Computed values

With PBEsol, we obtain for SbNO (I212121) a calculated smallest direct gap of 1.377 eV.